{"compound": "binding of neutral C3H4O4 to [TaO(OH)3(H2O)2] in water yielding [Ta(C3H2O4)(OH)3(H2O)] and 2 H2O", "system": "ligand, in any protonation state: malonate", "method": "PBE0-D3(BJ)/SMD//B3LYP-D4 with no outer waters", "remark": "not checked against measurements, and ωB97M-V/SMD's mean absolute error on binding constants is 8.1 log units", "log10 of the equilibrium constant at 25 °C": 9.4}
{"compound": "ligand substitution in aqueous medium ([Zr(OH)4(H2O)2] + H⁺ + H2PO2⁻ ⇄ [Zr(H2PO2)(OH)3(H2O)2] + H2O)", "system": "ligand, in any protonation state: hypophosphite", "method": "LC-ωPBE-D3(BJ)/SMD//B3LYP-D4 with no outer waters and a literature proton hydration energy", "remark": "not checked against measurements, and ωB97M-V/SMD's mean absolute error on binding constants is 8.1 log units", "log10 of the equilibrium constant at 25 °C": 15.0}
{"compound": "complexation equilibrium VO2(H2O)4⁺ + C2H5NO2 = VO(C2H5NO2)(OH)2(H2O)2⁺ + H2O in aqueous medium", "system": "ligand, in any protonation state: glycinate", "method": "PBE0-D3(BJ)/SMD//B3LYP-D4 with no outer waters", "remark": "not checked against measurements, and ωB97M-V/SMD's mean absolute error on binding constants is 8.1 log units", "log10 of the equilibrium constant at 25 °C": 6.0}
{"compound": "aqueous speciation reaction [SnCl(OH)3(H2O)2] + Cl⁻ + H⁺ = [SnCl2(OH)2(H2O)2] + H2O", "method": "r2SCAN-D4/SMD//B3LYP-D4 with no outer waters and a literature proton hydration energy", "remark": "not checked against measurements, and ωB97M-V/SMD's mean absolute error on binding constants is 8.1 log units", "log10 of the equilibrium constant at 25 °C": 9.0}
{"compound": "aqueous conversion of [MoO4]²⁻ to [MoO3(C2H4NO2)(OH)]²⁻ by uptake of one neutral C2H5NO2 molecule", "system": "ligand, in any protonation state: glycinate", "method": "ωB97M-V/SMD//B3LYP-D4 with 12 explicit outer waters", "remark": "not checked against measurements, and ωB97M-V/SMD's mean absolute error on binding constants is 1.8 log units", "log10 of the equilibrium constant at 25 °C": -6.7, "standard Gibbs energy of reaction at 25 °C [kJ/mol]": 38.0}
{"compound": "binding of neutral C2H5NO2 to [NbO(OH)3(H2O)2] in water yielding [NbO(C2H4NO2)(OH)2(H2O)] and 2 H2O", "system": "ligand, in any protonation state: glycinate", "method": "ωB97M-V/SMD//B3LYP-D4 with 12 explicit outer waters plus a DLPNO-CCSD(T) correction found without them", "remark": "not checked against measurements, and ωB97M-V/SMD's mean absolute error on binding constants is 1.8 log units", "log10 of the equilibrium constant at 25 °C": 1.5}
{"compound": "[Ge(HO2)2(OH)4]²⁻ + H2O2 ⇌ [Ge(HO2)3(OH)3]²⁻ + H2O in water", "system": "ligand, in any protonation state: peroxide", "method": "PBE0-D3(BJ)/SMD//B3LYP-D4 with 12 explicit outer waters", "remark": "not checked against measurements, and ωB97M-V/SMD's mean absolute error on binding constants is 1.8 log units", "log10 of the equilibrium constant at 25 °C": -0.9}
{"compound": "the aqueous equilibrium [TaO(OH)4(H2O)]⁻ + C6H8O7 ⇌ [Ta(C6H5O7)(OH)3]⁻ + 3 H2O", "system": "ligand, in any protonation state: citrate", "method": "r2SCAN-D4/SMD//B3LYP-D4 with 12 explicit outer waters", "remark": "not checked against measurements, and ωB97M-V/SMD's mean absolute error on binding constants is 1.8 log units", "log10 of the equilibrium constant at 25 °C": 15.3}
{"compound": "the aqueous equilibrium [WO(O2)(OH)2(H2O)2] + H2O2 ⇌ [WO(O2)2(H2O)2] + 2 H2O", "system": "ligand, in any protonation state: peroxide", "method": "ωB97M-V/SMD//B3LYP-D4 with no outer waters", "remark": "not checked against measurements, and ωB97M-V/SMD's mean absolute error on binding constants is 8.1 log units", "log10 of the equilibrium constant at 25 °C": 2.4, "standard Gibbs energy of reaction at 25 °C [kJ/mol]": -13.9}
{"compound": "[Ge(OH)6]²⁻ + C2H4O2 ⇌ [Ge(C2H3O2)(OH)5]²⁻ + H2O in water", "system": "ligand, in any protonation state: acetate", "method": "DLPNO-CCSD(T)/CBS//B3LYP-D4 plus ωB97M-V/SMD solvation with no outer waters", "remark": "not checked against measurements, and ωB97M-V/SMD's mean absolute error on binding constants is 8.1 log units", "log10 of the equilibrium constant at 25 °C": 7.6}
{"compound": "the aqueous equilibrium [Ti(OH)4(H2O)2] + C3H6O3 ⇌ [Ti(C3H4O3)(OH)2(H2O)2] + 2 H2O", "system": "ligand, in any protonation state: L-lactate", "method": "ωB97M-V/SMD//B3LYP-D4 with 12 explicit outer waters plus a DLPNO-CCSD(T) correction found without them", "remark": "not checked against measurements, and ωB97M-V/SMD's mean absolute error on binding constants is 1.8 log units", "log10 of the equilibrium constant at 25 °C": 16.0}
{"compound": "aqueous equilibrium [TaO(OH)3(H2O)2] + H3P2O7⁻ + H⁺ ⇌ [Ta(H2P2O7)(OH)3(H2O)] + 2 H2O", "system": "ligand, in any protonation state: pyrophosphate", "method": "ωB97M-V/SMD//B3LYP-D4 with no outer waters and a literature proton hydration energy", "remark": "not checked against measurements, and ωB97M-V/SMD's mean absolute error on binding constants is 8.1 log units", "log10 of the equilibrium constant at 25 °C": 14.6, "standard Gibbs energy of reaction at 25 °C [kJ/mol]": -83.1}
{"compound": "aqueous equilibrium [Sb(OH)4]⁻ + C6H6O2 ⇌ [Sb(C6H4O2)(OH)2]⁻ + 2 H2O", "system": "ligand, in any protonation state: catecholate", "method": "ωB97M-V/SMD//B3LYP-D4 with 12 explicit outer waters", "remark": "not checked against measurements, and ωB97M-V/SMD's mean absolute error on binding constants is 1.8 log units", "log10 of the equilibrium constant at 25 °C": 8.8, "standard Gibbs energy of reaction at 25 °C [kJ/mol]": -50.0}
{"compound": "aqueous equilibrium [Zr(OH)4(H2O)2] + HSO3⁻ + H⁺ ⇌ [Zr(SO3)(OH)2(H2O)4]", "system": "ligand, in any protonation state: sulfite", "method": "LC-ωPBE-D3(BJ)/SMD//B3LYP-D4 with no outer waters and a literature proton hydration energy", "remark": "not checked against measurements, and ωB97M-V/SMD's mean absolute error on binding constants is 8.1 log units", "log10 of the equilibrium constant at 25 °C": 7.9}
{"compound": "the aqueous equilibrium [Hf(OH)4(H2O)2] + C3H6O3 ⇌ [Hf(C3H4O3)(OH)2(H2O)3] + H2O", "system": "ligand, in any protonation state: L-lactate", "method": "r2SCAN-D4/SMD//B3LYP-D4 with 12 explicit outer waters", "remark": "not checked against measurements, and ωB97M-V/SMD's mean absolute error on binding constants is 1.8 log units", "log10 of the equilibrium constant at 25 °C": 8.9}
{"compound": "the aqueous equilibrium [Ti(OH)4(H2O)2] + NO3⁻ + H⁺ ⇌ [TiO(NO3)(OH)(H2O)3] + H2O", "system": "ligand, in any protonation state: nitrate", "method": "PBE0-D3(BJ)/SMD//B3LYP-D4 with no outer waters and a literature proton hydration energy", "remark": "not checked against measurements, and ωB97M-V/SMD's mean absolute error on binding constants is 8.1 log units", "log10 of the equilibrium constant at 25 °C": 3.9}